Simulation summary

rhombohedral Bi2Te3
functional: PBE+D3(BJ)
formation energy: -0.23 eV per atom
expt.: formation enthalpy = -77.4 kJ/mol (298 K)